Simulation summary

A Ga atom (neighbours O at 1.84, 1.85, 1.88 and 1.89 Å; nearest metal Ga at 3.06 Å; 2.32 Å from the defect) at interstitial H (charge 0; as H on metal; nearest metals Zn at 2.0 Å, Ga at 2.3 Å, Ga at 2.5 Å, Zn at 2.6 Å and Zn at 2.7 Å) in InGaZnO4 in the amorphous state was studied in r²SCAN (remark: a learned potential made the glass; the structure isn't a minimum in HSE06; this method's Ga and In couplings were 30 to 70% too small in two measured radicals; the isotropic part lacks core polarization; this form is never the stable one in HSE06), where its isotropic ⁶⁹Ga hyperfine coupling equals -64.3 MHz, its principal ⁶⁹Ga hyperfine value (smallest in size) equals -62.8 MHz, its principal ⁶⁹Ga hyperfine value (middle in size) equals -64.4 MHz and its principal ⁶⁹Ga hyperfine value (largest in size) equals -65.7 MHz.
Within LDA, monoclinic (P21/c) HfO2 with Ca on 3.12% of the cation sites and compensating vacancies on 1.56% of the O sites (clamped to the polar phase's (001) plane at -1% biaxial strain, in its own lowest orientation, one quasi-random Hf31CaO63 cell) (remark: not checked against measurements) is found to have a mean static permittivity (at fixed strain) of 16.8, a static permittivity normal to the film (at fixed strain, with its long axis along the film's normal and its twofold axis in the film's plane) of 14.3, a mean optical permittivity of 4.95, a lowest principal static permittivity (at fixed strain) of 14.0, a middle principal static permittivity (at fixed strain) of 17.8 and a highest principal static permittivity (at fixed strain) of 18.5.
Within r2SCAN+rVV10, HF adsorbed on W(110), with half a layer of O in threefold hollows (2×1) (coverage 0.88 per nm², intact) (remark: not checked against measurements) is found to have an adsorption energy (negative if bound) of -0.43 eV.
Within HSE, an interstitial H atom paired with a Ge vacancy (H_i–V_Ge) in argutite (germanium(IV) oxide) (charge -2, spin 1/2, about Cs symmetry, nucleus: Ge with 6 O at 1.78 to 1.95 Å, 3.37 Å from the atom with the most spin, mean of 2 alike) (remark: the isotropic part lacks core polarization) is found to have an isotropic ⁷³Ge hyperfine coupling a of 0.86 MHz and an axial ⁷³Ge hyperfine coupling b (A∥ = a + 2b) of -0.08 MHz.
Within PBEsol + Boltzmann transport with a constant mean free path, D024 HfPt3 (P63/mmc) (r2SCAN structure) (remark: the same calculation in r2SCAN missed its lab check; a component's sign depends on the scattering that is assumed) is found to have an ordinary weak-field Hall coefficient at 295 K (negative if electron-like) (field along a) of -14.5 ×10⁻¹⁰ m³/C, an ordinary weak-field Hall coefficient at 295 K (negative if electron-like) (field along c) of 52.3 ×10⁻¹⁰ m³/C and an ordinary weak-field Hall coefficient at 295 K (negative if electron-like) (averaged over directions) of 7.80 ×10⁻¹⁰ m³/C.
interstitial H in amorphous Ga-Zn oxide (Ga:Zn = 5:1) (charge -1, with H bonded to Ga at 1.54 Å, and 2.56 Å from the nearest O) was studied in r²SCAN (remark: a learned potential made the glass; this method's wavenumbers just missed their lab check), where its highest harmonic wavenumber of H equals 1997 cm-1 and its Bader charge of H equals -0.38 e.
CH3CHCHN(CH3)CH3(a) → N(CH3)2(a) + CH3CHCH(a), NiSi(111), Ni/Si termination was studied in r2SCAN+rVV10//rev-vdW-DF2 (remark: not checked against measurements), where its reaction energy (each species adsorbed separately) equals -1.01 eV.
Within CCSD(T)//ωB97X-D3(BJ), the gas-phase dissociative electron attachment e⁻ + InMe3(OH2) → InMe2(OH2)⁻ (as loosely held pieces) + CH3 (remark: not checked against measurements) is found to have a thermochemical threshold energy at 0 K of 1.41 eV.
one O2 molecule on free-standing monolayer 1H-WSe2 with two Se vacancies, one in each face and as close as they can be (in its physisorption well) was studied in r2SCAN+rVV10 (remark: the molecule can also react with the sheet), where its O-O bond length in the molecule equals 1.226 Å, its largest displacement of an atom of the sheet equals 0.00 Å and its net spin moment equals 2 μB.
an O-vacancy defect with NH added, near the a-Al2O3/a-InGaZn4O7 heterointerface (0.2 Å into the amorphous Al2O3 from interface 1) was studied in HISS (remark: one site in one model; a nearby site is lower; a lower state of another sort isn't counted; a lower structure may be missing; not checked against measurements), where its binding energy (positive if bound) relative to a free NH radical (Fermi level at mid-gap of amorphous InGaZn4O7) equals 2.83 eV.
A Mg substitutional on Sc (MgSc) in cubic scandium sesquioxide (charge -1, on the Sc site with 6 O at 2.12 Å, atom: O with 3 Sc at 2.05 to 2.13 Å and 1 Mg at 2.13 Å, 2.1 Å from the defect) was studied in HSE06 ΔSCF on r2SCAN geometries (remark: such values missed their lab check), where its core-level O 1s binding-energy shift (relative to the perfect crystal) equals -0.54 eV.
Within r2SCAN+rVV10, a free-standing (110) film of 12 cation layers cut from tetragonal (P42/nmc) Hf0.5Zr0.5O2 (indexed on a 3.6 × 3.6 × 5.2 Å cell, Hf and Zr in alternate planes, bare) (remark: not checked against measurements; it may have no barrier to the lower form; only metastable) is found to have a mean bond length of O bound to 2 cations (at the face with the lower vacuum level) of 2.03 Å, a mean Bader charge of O bound to 2 cations (at the face with the lower vacuum level) of -1.27 e, a mean bond length of O bound to 3 cations (at the face with the lower vacuum level) of 2.07 Å, a mean Bader charge of O bound to 3 cations (at the face with the lower vacuum level) of -1.30 e, a mean bond length of O bound to 4 cations (at the face with the lower vacuum level) of 2.24 Å and a mean Bader charge of O bound to 4 cations (at the face with the lower vacuum level) of -1.36 e.
Within LDA, polar orthorhombic (Pca21) ZrO2 with Te on 3.12% of the cation sites (stress-free, one quasi-random Zr31TeO64 cell) (remark: not checked against measurements) is found to have a Hill bulk modulus of 221 GPa and a Hill shear modulus of 108 GPa.
Within rev-vdW-DF2//r2SCAN+rVV10, the reaction N-H* + Hf(NEtMe)4 → N-Hf(NEtMe)3* + HNEtMe (first ligand exchange) on β-Si3N4(0001) with mixed NH2 (6.0 per nm²) and NH (6.0 per nm²) termination (1.50 nm² cell) (remark: r2SCAN+rVV10 missed its lab check on barriers; includes a rearrangement after desorption) is found to have an overall barrier (largest rise from any state to a later one, desorption included) of 0.97 eV.
Within r2SCAN with HSE06 band edges, an interstitial Si atom (Si_i) in cubic dysprosium sesquioxide (in the growth that favours it most, with chemical potentials relative to the elements of 0 eV for Si) (remark: a lower state may be missing; the guest's 4f shell is frozen; not checked against measurements) is found to have a formation energy with Fermi level at valence band top (charge +2) of -3.74 eV, a formation energy with Fermi level at valence band top (charge +1) of 0.74 eV and a formation energy with Fermi level at valence band top (charge 0) of 4.68 eV.
Within r2SCAN+rVV10//rev-vdW-DF2, BF3 adsorbed on the Rh(211) surface (remark: the same calculation in rev-vdW-DF2 missed its lab check on binding energies; the slab's lower magnetic state isn't used) is found to have a harmonic free energy of adsorption at 10 Pa (200 °C) of 0.64 eV, a harmonic free energy of adsorption at 10 Pa (300 °C) of 0.84 eV and a harmonic free energy of adsorption at 10 Pa (400 °C) of 1.04 eV.
Within PBE0-D3(BJ)//ωB97X-D3(BJ), gaseous YCl2(NCO) (name: dichloro(isocyanato)yttrium) (remark: not checked against measurements) is found to have a vertical ionization energy of 10.56 eV, an adiabatic ionization energy of 10.14 eV, a vertical electron affinity of 1.48 eV, an adiabatic electron affinity of 1.58 eV and an anion vertical detachment energy of 1.81 eV.
Tricarbonyl(1,3-cyclohexadiene)ruthenium adsorbed on a full inhibitor layer of trimethoxy(propyl)silane (bound by Si(nPr)(OMe)3 + H* → SiC5H13O2* + CH4O; 2.8 per nm²) on amorphous SiO2 with 4.1×10¹⁴ OH/cm² (1.45 nm² cell) was studied in transition-state theory on ωB97M-V//r2SCAN+rVV10 (remark: not checked against measurements; one patch of a glass that a learned potential made; the slab has a lower form; with estimated vibrations), where its log10 of the rate constant of molecular desorption in s⁻¹ (150 °C) equals 11.5 and its log10 of the rate constant of molecular desorption in s⁻¹ (250 °C) equals 12.8.
Within PBE0-D3(BJ), gaseous GeF4(OMe2) is found to have a dipole moment of 5.37 D, a HOMO energy of -9.27 eV, a calculated HOMO-LUMO gap of 8.12 eV, a zero-point energy of 243.1 kJ/mol, a standard entropy at 298 K of 423 J/(mol K) and a harmonic wavenumber of the strongest infrared band of 726 cm-1.
One impact of a neutral 5 eV Cl atom on ML MoS2 (incident along the normal, on a line that passes 1.44 Å from S at the top and 1.89 Å from S at the top, slab at 0 K, at the moment of the greatest force on the projectile) was studied in r²SCAN (remark: not checked against measurements; one trajectory, not a mean), where its potential energy (relative to the slab at rest and the projectile far away) equals 3.71 eV.
Within rev-vdW-DF2, Al(CH3CH(CH2)CH3) adsorbed on Al-terminated θ-CuAl2(001) (remark: this method missed its lab check) is found to have a formation energy (against Al(s), CH4(g) and H2(g)) of 2.21 eV.
Within DD-PBE0, the chlorine-on-oxygen substitutional defect in amorphous indium-gallium-zinc oxide (In:Ga:Zn molar ratio of 2:1:1) (remark: a learned potential made the glass; not checked against measurements) is found to have a standard deviation over sites of the reaction energy of filling the O vacancy (from ½Cl2, charge 0 when empty and +1 when filled, Fermi level at the conduction band minimum) of 0.52 eV and a standard deviation over sites of the reaction energy of filling the O vacancy (from ½Cl2, charge +2 when empty and +1 when filled, Fermi level at the conduction band minimum) of 0.68 eV.
Within r²SCAN, interstitial Au diffusion in tantalum disilicide (P6_222, No. 180) is found to have a magnetic moment of Au (at the transition state) of 0.0 μB, a relaxation volume (at the transition state) of 22.9 Å³, a shortest Au-Si distance (at the transition state) of 2.53 Å and a shortest Au-Ta distance (at the transition state) of 2.73 Å.
Within PBEsol + Boltzmann transport with a constant mean free path, ZrAu4 (Pnma) (r2SCAN structure, axes b < a < c) (remark: not checked against measurements) is found to have a transverse orbital magnetoresistance Δρ/ρ (averaged over three axes, with field times mean free path at 100 T nm) of 2.2 %, a transverse orbital magnetoresistance Δρ/ρ (averaged over three axes, with field times mean free path at 1000 T nm) of 51 %, a longitudinal orbital magnetoresistance Δρ/ρ (averaged over three axes, with field times mean free path at 100 T nm) of 1.2 % and a longitudinal orbital magnetoresistance Δρ/ρ (averaged over three axes, with field times mean free path at 1000 T nm) of 21 %.